SiO2 on Si(001), Si atom (bonded to 1 F at 1.61 Å and 3 Si at 2.33 to 2.43 Å; bonded to the added F; 0.8 Å into the Si from the interface) at a Si dangling bond (backed by three Si) with added F (charge 0; at the interface) in a stack by HSE06 (remark: one small model of the interface) -> IAO-derived net atomic charge q(Si) in the ground state 0.62 e